Calculated properties

When Zn2CaSr3 (P4/mmm, #123) is calculated with r2SCAN meta-GGA, the ρλ along the c-axis is 26.95 10⁻¹⁶ Ω m². When NbTa2W3 (P4/mmm) is calculated with r2SCAN meta-GGA, the ρλ along the c-axis is 7.236 10⁻¹⁶ Ω m². We ran r2SCAN meta-GGA on SnCu5 (R32, #155) (lattice parameters set to Cu5Ge values) and found that its ρλ along the c-axis is 11.37 10⁻¹⁶ Ω m². When AlRh3Sr2 (R-3m, #166) (lattice parameters set to Ca2Rh3Al values) is calculated with r2SCAN meta-GGA, the ρλ along the c-axis is 16.57 10⁻¹⁶ Ω m². When Ti2Ga (P-62m) is calculated with r2SCAN meta-GGA, the ρλ along the c-axis is 19.69 10⁻¹⁶ Ω m². When GaCuMgSr (R3m, #160) is calculated with r2SCAN meta-GGA, the ρλ along the c-axis is 28.13 10⁻¹⁶ Ω m². We ran r2SCAN meta-GGA on Ga2SrBaSi2 (P4mm, #99) and found that its ρλ along the c-axis is 123.4 10⁻¹⁶ Ω m². We ran r2SCAN meta-GGA on PtLaP (P6_3/mmc, #194) (lattice parameters set to LaPtAs values) and found that its ρλ along the c-axis is 127.5 10⁻¹⁶ Ω m². We ran r2SCAN meta-GGA on TiAg2 (P4/nmm) and found that its ρλ along the c-axis is 10.09 10⁻¹⁶ Ω m². We ran r2SCAN meta-GGA on Ag3CaGe (P4mm, #99) and found that its ρλ along the c-axis is 14.09 10⁻¹⁶ Ω m². When CuAg2 (P4/mmm, #123) is calculated with r2SCAN meta-GGA, the ρλ along the c-axis is 8.866 10⁻¹⁶ Ω m². We ran r2SCAN meta-GGA on RhTa2 (I4/mcm, #140) and found that its ρλ along the c-axis is 13.02 10⁻¹⁶ Ω m². When RhPdYGe2 (I-4m2, #119) is calculated with r2SCAN meta-GGA, the ρλ along the c-axis is 13.67 10⁻¹⁶ Ω m². We ran r2SCAN meta-GGA on LaNiSn2Ge (I4mm) and found that its ρλ along the c-axis is 66.01 10⁻¹⁶ Ω m². When AlGeS2 (R-3m, #166) (lattice parameters set to AlSnS2 values) is calculated with r2SCAN meta-GGA, the ρλ along the c-axis is 39.36 10⁻¹⁶ Ω m². When Ga3PtLa (I4mm, #107) is calculated with r2SCAN meta-GGA, the ρλ along the c-axis is 18.19 10⁻¹⁶ Ω m².